compound & case & functional & remark & surface energy (mean of both faces) [J/m^2] & total energy relative to the bulk m-phase (P21/c) [meV per cation] & magnitude of the vacuum potential step across the slab [eV] \\
\hline
t-HfO2 (110) slab in vacuum (P42/nmc, 2 cation layers) & Miller indices referred to a 3.6 × 3.6 × 5.2 Å cell, clean surface, symmetry-constrained & HSE06 on r2SCAN+rVV10 geometries & not checked against measurements; keeps its phase only while its symmetry is held & 2.80 & 2429.2 & 0.00 \\